orthorhombic La3NbS5 (space group Pnma) | r2SCAN+rVV10 | enthalpy of formation -2.14 eV per atom
CuFeHf2O6 (space group P-1) | r2SCAN+U | density ρ 7.78 g/cm³ | signed distance to the hull of all other phases (positive above) 77 meV per atom
trigonal Bi2ZnTiO6 (space group P312) | r2SCAN+D4 | mean atomic volume 13.8 Å³ per atom
orthorhombic Cr2Te2S (space group Pbcn) | r2SCAN+rVV10 | largest atomic magnetic moment 2.94 Bohr magnetons | saturation magnetization 0.65 T | Fermi-level spin polarization magnitude 100 % | energetic preference for ferromagnetism over the lowest-lying alternative ordering 25 meV per magnetic atom
tetragonal Th2Co2In(201) surface (space group P4/mbm), non-spin-polarized | r2SCAN | work function 3.17 eV
cubic Nb3Zn (space group Pm-3n) | r2SCAN | magnetic moment per atom 0.00 μB/atom
tetragonal NbCoC (space group P4/nmm) | r2SCAN | magnetic moment per atom 0.00 μB/atom
Th5CdAs2Se2 (space group R-3m) | HSE06 | calculated E_g 0.00 eV